HSE run on alpha-Al2O3 [R-3c], Y on Al's site next to a vacancy of O, charge +1, spin 1/2, about C1 symmetry, nucleus: Al with 5 O at 1.79 to 1.98 Å, 2.94 Å from the atom with the most spin (remark: the isotropic part lacks core polarization) finished: aluminum-27 A-tensor principal value closest to zero = 39.8 MHz, intermediate-magnitude principal value of the ²⁷Al hyperfine tensor = 40.0 MHz, aluminum-27 A-tensor principal value with the largest magnitude = 64.4 MHz
HSE run on wurtzite AlN, point defect Tc_Al, charge -1, spin 5/2, about C3v symmetry, nucleus: Al with 4 N at 1.84 to 1.91 Å, 3.12 Å from the atom with the most spin, mean of 6 alike (remark: the isotropic part lacks core polarization) finished: aluminum-27 A-tensor principal value closest to zero = 2.52 MHz, intermediate-magnitude principal value of the ²⁷Al hyperfine tensor = 3.18 MHz, aluminum-27 A-tensor principal value with the largest magnitude = 4.27 MHz